{"formula": "Fm-3m LaN(100) on I4/mcm Ba3SiO5(001)", "xc": "r2SCAN+rVV10", "work of separation per unit area [J/m²]": 0.690, "smallest cross-interface atomic separation [Å]": 2.33, "interface dipole (ID) [eV]": 1.64}
{"formula": "cubic BaF2(111) on top of rhombohedral MgTiO3(0001)", "xc": "r2SCAN+rVV10", "work of separation per unit area [J/m²]": 0.794, "smallest cross-interface atomic separation [Å]": 1.95, "interface dipole (ID) [eV]": 0.0144}
{"formula": "tetragonal IrO2(100) on top of cubic NdHg(110)", "xc": "r2SCAN+rVV10", "work of separation per unit area [J/m²]": 3.56, "smallest cross-interface atomic separation [Å]": 2.23, "contact potential difference Φ(film) − Φ(substrate) [eV]": 2.63}
{"formula": "Cmcm FeAl6(001) on Pna21 ZnSiN2(100)", "xc": "r2SCAN+rVV10", "remark": "this method failed a lab check: work of separation", "work of separation per unit area [J/m²]": 2.20}
{"formula": "Fm-3m NaCl(110) on P-4m2 InGaP2(100) [zincblende (110)], fit 4", "xc": "r2SCAN+rVV10", "work of separation per unit area [J/m²]": 0.801, "smallest cross-interface atomic separation [Å]": 2.67, "interface dipole (ID) [eV]": -1.13}
{"formula": "cubic KBr(100) on top of cubic Na2Te(111)", "xc": "r2SCAN+rVV10", "work of separation per unit area [J/m²]": 0.294, "smallest cross-interface atomic separation [Å]": 2.89, "interface dipole (ID) [eV]": -0.173}
{"formula": "cubic LiZnP(110) on top of cubic GaAs(110)", "xc": "r2SCAN+rVV10", "work of separation per unit area [J/m²]": 1.54, "smallest cross-interface atomic separation [Å]": 2.41, "interface dipole (ID) [eV]": -0.855}
{"formula": "cubic BaMoO3(110) on top of hexagonal ThIr5(10-10)", "xc": "r2SCAN+rVV10", "work of separation per unit area [J/m²]": 2.12, "smallest cross-interface atomic separation [Å]": 2.04, "contact potential difference Φ(film) − Φ(substrate) [eV]": -0.0383}